With DFT-r2SCAN, we obtain for Zn2SnTe4 in I-42m a D_calc of 5.554 g cm⁻³, an average nearest-neighbor distance of 2.677 angstrom, a length of lattice vector a of 6.121 angstrom, a unit-cell parameter c of 12.13 angstrom and a ⟨d⟩ from the Sn site to its 4 NNs of 2.785 angstrom.
With MACE-MPA-0 (machine-learned potential), we obtain for Ta3PdNi2 in P4/mmm a formation enthalpy of -0.21 eV per atom.
With AM05, we obtain for rhombohedral CdMgSeTe in R3m a calculated energy gap of 1.01 eV.
With PET-MAD-S 1.6 (machine-learned potential), we obtain for monoclinic IrSbSe in P2_1/c a volume of 21.0 A^3/atom.
With DFT-PBEsol, we obtain for monoclinic Zn4Mg2Se5Te in Cm (+2% biaxial strain in the (100) plane) an electron band mass of 0.11 m0.
Calculations on cubic LiNbIrTl intermetallic in F-43m (on the lattice of LiNbIrAl) with PET-OMAD-S (machine-learned potential) yield a bulk modulus B_0 of 256 GPa.
Calculations on hexagonal TaWN2 (tantalum tungsten nitride) in P-6m2 with PET-OMat-S (machine-learned potential) yield a lowest optical phonon frequency at Γ (imaginary shown as negative) of 117.2 cm-1.
Calculations on tetragonal AgNi6Au intermetallic in P4/mmm with DFT-PBEsol yield a formation enthalpy of 0.15 eV per atom.